{"compound": "V_O–H complex near the a-Hf0.5Zr0.5O2/a-SiO2 interface", "system": "0.3 Å into the a-Hf0.5Zr0.5O2 from interface 1", "method": "HISS", "remark": "one site in one model; a metastable level in HSE06; includes a wider rearrangement of the stack; its depth differs with its charge; the same calculation in HSE06 missed its lab check", "0/-1 trap level above the valence band edge of amorphous Hf0.5Zr0.5O2 [eV]": 4.03}